First-principles data

Task: estimate the MS2 result for trigonal AgCuSn2 intermetallic [P-3m1] (remark: doubtful: it includes the strain energy of another functional's geometry).
Answer: formation energy per atom -0.05 eV per atom